Computed values

Crystal  Space group  Case  Functional  Result
strontium calcium zinc fluoride SrCa2ZnF8  P2/m, no. 10  -  r²SCAN  vibrational frequency with the highest IR intensity 259 1/cm; intensity of the strongest infrared line 693 km/mol; sum of infrared (IR) band intensities 2994 km/mol; frequency of the highest polar LO mode 460 1/cm
Hf2TiPt4Sb4  I-42m  -  r²SCAN  vibrational frequency with the highest IR intensity 170 1/cm; intensity of the strongest infrared line 573 km/mol; sum of infrared (IR) band intensities 1439 km/mol; frequency of the highest polar LO mode 261 1/cm
Sc-Co-Al compound ScCoAl5  P4/mmm, no. 123  at 600 K  r²SCAN  median mean free path (MFP) of heat-conducting phonons 13 nm; median velocity of the phonons responsible for heat conduction 4.2 km/s; median phonon lifetime (heat-carrying modes) 3.1 ps
rocksalt AgBr  -  -  r²SCAN  phonon free energy at 50 K 11 meV per atom; phonon free energy at 100 K 1 meV per atom; phonon free energy at 200 K -37 meV per atom; phonon free energy at 298 K -86 meV per atom; phonon free energy at 600 K -282 meV per atom; phonon free energy at 1000 K -603 meV per atom